First-principles data

Calculations on NbReS2Se2 [R3m, rhombohedral] (biaxially strained by +1% in the (0001) plane) with PBE+D3(BJ) yield a strain normal to the (0001) plane of -0.221 %.
With PBE+D3(BJ), we obtain for 1T-titanium diselenide [P-3m1, trigonal] (biaxially strained by -0.8% in the (0001) plane) a strain normal to the (0001) plane of 0.435 %.
Calculations on Hf2Zr2C3N [R-3m] (-1.2% biaxial strain in the (0001) plane) with GGA-PBEsol yield a strain normal to the (0001) plane of 0.684 %.
Calculations on GeSi5C6 [P3m1] (-1.5% biaxial strain in the (0001) plane) with GGA-PBE yield a strain normal to the (0001) plane of 0.317 %.